Computed values

1. tetragonal Sr2Cu3Ga5 in P-4m2: r²SCAN σ_abs/V for a small spherical nanoparticle in water at λ = 400–700 nm 16 μm²/μm³, σ_abs/V for a small spherical nanoparticle in water at λ = 700–1350 nm 4.4 μm²/μm³
2. W2N3 in P63/mmc: r²SCAN+rVV10 ρλ figure of merit along the worst transport axis 39.8 ×10⁻¹⁶ Ω m²
3. Ba6Au2NS in P21/c: r²SCAN+rVV10 plasma frequency ωp 1.63 eV, rms band velocity at the Fermi level 2.22 ×10⁵ m/s, bulk resistivity × electron mean free path 44.4 ×10⁻¹⁶ Ω m², smallest principal plasma frequency 1.52 eV, largest intraband plasma frequency 1.81 eV, ρ × λ (best axis) 36.5 ×10⁻¹⁶ Ω m²
4. tetragonal Cd4BeTe5 in I-4: r²SCAN+rVV10 me* in the ab plane 0.13 mₑ, electron m* (∥ c) 0.13 mₑ